Mg substituting for Ni at the Σ3 (112)[1-10] symmetric tilt grain boundary in CsCl-type NiAl, one solute atom per 0.80 nm²; RPBE (remark: not checked against measurements); segregation energy from a substitutional site in bulk NiAl (negative if bound) (most stable site) -0.43 eV